First-principles data

r²SCAN run on infinite-layer CaFeO2 (space group No. 123) finished: highest spin magnetic moment among all atomic sites = 3.647 Bohr magnetons
r²SCAN run on AuCoO2(11-20) surface (space group No. 166), film thickness 7.2 Å finished: highest spin magnetic moment among all atomic sites = 2.648 Bohr magnetons
r²SCAN+rVV10 run on SrCuNiF6 (space group No. 5) finished: highest spin magnetic moment among all atomic sites = 1.755 Bohr magnetons
r²SCAN+SOC run on scheelite-type BaWO4 (space group No. 88), Lu replacing Ba (Lu_Ba), 1/4 substitution finished: highest spin magnetic moment among all atomic sites = 0.416 Bohr magnetons, magnitude of the largest atomic orbital magnetic moment = 0.011 Bohr magnetons
r²SCAN run on Rh3Pt12Cu (space group No. 123), Fe replacing Pt (Fe_Pt) (site 3 of 5), 4.17% Fe-doped finished: highest spin magnetic moment among all atomic sites = 3.552 Bohr magnetons
r²SCAN+rVV10 run on Cu4CoSn2S7 (space group No. 5) (remark: not the ground state) finished: highest spin magnetic moment among all atomic sites = 2.290 Bohr magnetons
r²SCAN-L run on BaIrPdO6 (space group No. 149) finished: highest spin magnetic moment among all atomic sites = 1.299 Bohr magnetons
PBEsol run on Sr2FeNbO6 (space group No. 14) (remark: not the ground state) finished: highest spin magnetic moment among all atomic sites = 3.897 Bohr magnetons
PBEsol run on NdTeCl, (001) film, approx. thickness 8 Å, Se instead of the outermost Te finished: highest spin magnetic moment among all atomic sites = 3.032 Bohr magnetons
MS1 run on NaFeGe2O6 pyroxene(001) surface, film thickness 5.3 Å (remark: not the ground state) finished: highest spin magnetic moment among all atomic sites = 4.055 Bohr magnetons
HSE12 run on H2MnOCl2(100) surface (space group No. 62), film thickness 8.9 Å finished: highest spin magnetic moment among all atomic sites = 4.612 Bohr magnetons
r²SCAN run on Cs8In4SeCl19 (space group No. 139) finished: highest spin magnetic moment among all atomic sites = 0.610 Bohr magnetons
PBEsol run on LiNiF3 (space group No. 148) finished: highest spin magnetic moment among all atomic sites = 1.572 Bohr magnetons
HSE06 run on NaNiO2(010) surface (space group No. 59), film thickness 6.8 Å (remark: doubtful: the run may have ended in a false, metastable or unconverged electronic or spin state) finished: highest spin magnetic moment among all atomic sites = 0.848 Bohr magnetons
SOGGA run on Ba2NiF6 (space group P-3m1), (0001) surface, 9.0 Å film finished: highest spin magnetic moment among all atomic sites = 1.641 Bohr magnetons
HSEsol run on EuCdPb(11-20) surface (space group No. 186), film thickness 5.0 Å finished: highest spin magnetic moment among all atomic sites = 6.980 Bohr magnetons